{"formula": "amorphous Ge35As17Se48", "xc": "r2SCAN+rVV10", "remark": "a learned potential made the glass; this method failed its lab check; its conductivities tend to be low", "diffuson thermal conductivity (Allen-Feldman) at 300 K [W/mK]": 0.181, "thermal diffusivity at 300 K [mm²/s]": 0.128}
{"formula": "amorphous Ta52Ga35Nb13 oxide", "xc": "r2SCAN+rVV10", "remark": "a learned potential made the glass; this method failed its lab check; its conductivities tend to be low", "diffuson thermal conductivity (Allen-Feldman) at 300 K [W/mK]": 0.686, "thermal diffusivity at 300 K [mm²/s]": 0.311}
{"formula": "glassy (In2O3)0.633(SnO2)0.13(ZnO)0.237", "xc": "r2SCAN+rVV10", "remark": "a learned potential made the glass; this method failed its lab check; its conductivities tend to be low", "diffuson thermal conductivity (Allen-Feldman) at 300 K [W/mK]": 0.820, "thermal diffusivity at 300 K [mm²/s]": 0.322}
{"formula": "glassy Sn0.34Ga0.28Zn0.26Si0.12O1.6", "xc": "r2SCAN+rVV10", "remark": "a learned potential made the glass; this method failed its lab check; its conductivities tend to be low", "diffuson thermal conductivity (Allen-Feldman) at 300 K [W/mK]": 0.756, "thermal diffusivity at 300 K [mm²/s]": 0.307}
{"formula": "glassy Ge5Sb17Se78", "xc": "r2SCAN+rVV10", "remark": "a learned potential made the glass; this method failed its lab check; its conductivities tend to be low", "diffuson thermal conductivity (Allen-Feldman) at 300 K [W/mK]": 0.137, "thermal diffusivity at 300 K [mm²/s]": 0.106}
{"formula": "glassy Zr0.36Al0.26Nb0.23Y0.15O1.91", "xc": "r2SCAN+rVV10", "remark": "a learned potential made the glass; this method failed its lab check; its conductivities tend to be low", "diffuson thermal conductivity (Allen-Feldman) at 300 K [W/mK]": 0.994, "thermal diffusivity at 300 K [mm²/s]": 0.406}
{"formula": "glassy Ge33Se22Te45", "xc": "r2SCAN+rVV10", "remark": "a learned potential made the glass; this method failed its lab check; its conductivities tend to be low", "diffuson thermal conductivity (Allen-Feldman) at 300 K [W/mK]": 0.136, "thermal diffusivity at 300 K [mm²/s]": 0.110}
{"formula": "glassy Hf0.9Al0.05Si0.05OxNy (N/(N+O) = 0.5)", "xc": "r2SCAN+rVV10", "remark": "a learned potential made the glass; this method failed its lab check; its conductivities tend to be low", "diffuson thermal conductivity (Allen-Feldman) at 300 K [W/mK]": 0.790, "thermal diffusivity at 300 K [mm²/s]": 0.323}
{"formula": "amorphous Sn52Ga31W17 oxide", "xc": "r2SCAN+rVV10", "remark": "a learned potential made the glass; this method failed its lab check; its conductivities tend to be low", "diffuson thermal conductivity (Allen-Feldman) at 300 K [W/mK]": 0.743, "thermal diffusivity at 300 K [mm²/s]": 0.309}
{"formula": "amorphous Ti62Nb24La14 oxide", "xc": "r2SCAN+rVV10", "remark": "a learned potential made the glass; this method failed its lab check; its conductivities tend to be low", "diffuson thermal conductivity (Allen-Feldman) at 300 K [W/mK]": 0.979, "thermal diffusivity at 300 K [mm²/s]": 0.395}
{"formula": "glassy As6Ge45Se49", "xc": "r2SCAN+rVV10", "remark": "a learned potential made the glass; this method failed its lab check; its conductivities tend to be low", "diffuson thermal conductivity (Allen-Feldman) at 300 K [W/mK]": 0.191, "thermal diffusivity at 300 K [mm²/s]": 0.131}
{"formula": "glassy In0.35Zn0.25Ge0.21Sn0.19O1.575", "xc": "r2SCAN+rVV10", "remark": "a learned potential made the glass; this method failed its lab check; its conductivities tend to be low", "diffuson thermal conductivity (Allen-Feldman) at 300 K [W/mK]": 0.730, "thermal diffusivity at 300 K [mm²/s]": 0.293}